First-principles data

crystal & symmetry & case & theory & remark & result \\
\hline
TiMo(010) & Pmmn & 6.7 Å thick & EAM (force field) & - & surface energy 1.74 J m⁻² \\
Fe$_{2}$Pd$_{5}$(001) & C2/c & 3.5 Å thick & HSE06 hybrid DFT & doubtful: it includes the strain energy of another functional's geometry & surface energy 1.57 J m⁻² \\
PtNiSi$_{2}$ & P2$_{1}$/m & - & OFR2 & - & volume 13.5 A^3/atom \\
Mo$_{2}$WZrS$_{6}$Te$_{2}$ & Cm & - & r2SCAN+D3(BJ) & - & crystallographic density D$_{x}$ 6.072 g/cm^3; mean nearest-neighbour distance 2.478 Å; lattice parameter a 26.37 Å; b 3.347 Å; c 5.811 Å; angle between the a and c axes of the conventional cell 102.7 deg \\